Calculated properties

tetragonal AlRh₅Zr₂B₂ in P4/mbm, No. 127 | r²SCAN | wavelength (dip in reflectance): 460 nm | reflectance (dip in reflectance): 43 %
monoclinic V₃GaO₈ in Cm, No. 8 | r2SCAN+U | shear modulus: 62.3 GPa | Young's modulus: 164 GPa | Poisson ratio: 0.32 | density: 4.26 g/cm³ | hydrostatic bulk modulus: 144 GPa | universal anisotropy index: 0.27
NaCl-type TmS | r²SCAN | states at the Fermi level per eV per atom of its element (Tm 5d): 0.66 | states at the Fermi level per eV per atom of its element (S 3p): 0.075
orthorhombic NiAg₂PO₄ in Pmn2₁, No. 31 | r2SCAN+U | density: 5.86 g/cm³
LiSnF5 in C2/c | r2SCAN shifted to the HSE06 gap | refractive index at long wavelengths: 1.39 | electronic permittivity: 1.94 | refractive index at 589 nm: 1.40 | birefringence at long wavelengths: 0.014 | birefringence at 589 nm: 0.014 | Abbe number: 84
K2CoTiS4 in Fddd | r2SCAN+rVV10 | distance to the next valence band of its spin: 0.00 eV
orthorhombic Pb₂Sb₂S₅ in Pnma, No. 62 | r2SCAN+rVV10 | mean electron mass: 0.46 electron masses
orthorhombic PdCaBaSi₃ in Fmmm, No. 69 | r²SCAN | elastic constant (C44): 19.0 GPa | elastic constant (C55): 44.2 GPa | elastic constant (C66): 32.2 GPa
orthorhombic VCeSb₃ in Pbcm, No. 57 | HSE | calculated band gap: 0.0 eV
Cr2Mn3C2 in C2/c | r²SCAN | electrons per atom (filled shells, Cr 3d): 5.0 | band centre from the Fermi level (filled shells, Cr 3d): -2.45 eV | electrons per atom (filled shells, Mn 3d): 5.6 | band centre from the Fermi level (filled shells, Mn 3d): -2.69 eV | electrons per atom (filled shells, C 2p): 3.5 | band centre from the Fermi level (filled shells, C 2p): -4.91 eV
YRuSi3 in I4mm | r²SCAN | shear modulus: 57.9 GPa | Young's modulus: 151 GPa | Poisson ratio: 0.31 | density: 5.37 g/cm³ | hydrostatic bulk modulus: 129 GPa | universal anisotropy index: 0.09
triclinic Nb₄Fe₂BaO₁₄ in P1̄, No. 2 | r2SCAN+U | elastic constant (C24): -4.4 GPa | elastic constant (C25): 2.2 GPa | elastic constant (C26): 2.6 GPa | elastic constant (C34): -16.9 GPa | elastic constant (C35): 9.2 GPa | elastic constant (C36): 3.7 GPa